Computed values

Sr5Nb4O15 in P-3c1, neutral Sr vacancy, Wyckoff position 4d (1/3, 2/3, 0.03), Sr-rich conditions by r2SCAN → Δμ_tot 0.0 μ_B
α-SnO in P4/nmm, Ga on Sn's site next to K on Sn's site by r2SCAN → E_b for Ga_Sn^{-} + K_Sn^{-} → (Ga_Sn–K_Sn)^{2-} (positive = bound) -0.08 eV
Sr3GeO in Pnma, (110) surface, outermost layer half a plane of Sr4Ge2, subsurface Sr, from the bulk band edges by r2SCAN+rVV10 → IP 2.40 eV
TiO2, Ni migration by the interstitial mechanism, rutile, charge +2, unpaired electrons: 2 by RPA+ on HSE06's orbitals (remark: By the program's test, r2SCAN's top is a crossing of two electronic states, and not a smooth saddle; this method missed its lab check) → E_mig for diffusion along [0 0 1] 0.88 eV
Cr0.75Ni0.25Si in P213, random alloy by r2SCAN → volume per atom 11.9 Å3/atom
SrAg2SiS4 in I222, N on S's site, in the growth that favours it most by r2SCAN with HSE06 band edges → ΔE_f(q = 0) with the Fermi energy at the VBM 2.80 eV, ΔE_f(q = -1) with the Fermi energy at the VBM 2.84 eV
CaBPO5 in P3121, (10-10) surface, ending in O (out of CaO) over O, P, Ca (out of CaO) and O by r2SCAN → surface energy γ 0.73 J m⁻²
ordered MoSe0.5S1.5 in P3m1, Se antisite on the Mo site, 1b position, fractional coordinates 1/3, 2/3, 0.49 by r2SCAN+rVV10 with HSE06 band edges → no. of unpaired electrons for defect charge +1 1, no. of unpaired electrons for defect charge 0 0.00, no. of unpaired electrons for defect charge -1 1